First-principles data

With DFT-r2SCAN, we obtain for tetragonal Li2Au5Cd (I4/mmm) an average volume per atom of 16.7 Å³/atom.